GaV3O9 [C2/c], element: O by an NMR calculation (GIPAW in PBEsol) → maximum span of the ¹⁷O chemical shielding tensor 965 ppm